La2 Mg1 O4 in Cmce, (110) surface plane, 5.0 Å thin film | LAK | CBM depth below vacuum 1.4 eV
α-PbO2-type magnesium fluoride, (010) surface plane, 11.1 Å thin film | WC | ionization energy 8.3 eV